crystal & case & functional & remark & barrier height referenced to the adsorbed state [eV] \\
\hline
α-cristobalite SiO$_2$(101) with 4.9 Q3 silanols (single Si-OH) per nm² & reaction O-GaEt2* + O3 → O-GaEt(CH2CH2-OOOH)* (oxidant's insertion; following O-H* + GaEt3 → O-GaEt2* + C2H6; the grafted Ga is bonded to one O and one OH of the surface), 1.63 nm² slab cell & ωB97M-V//r2SCAN+rVV10 & not checked against measurements; a higher saddle may lie on the way; a lower path may exist; an electron probably moves on adsorption; one determinant describes ozone poorly; the surface has already gained unpaired spins & 1.14 \\